formula; symmetry; method; 4p orbital population per Ga atom (occupied states); barycentre of the filled part of the Ga 4p band referenced to the Fermi energy [eV]
orthorhombic Sc4PdGa3; Pmm2, no. 25; r2SCAN; 2.6; -2.36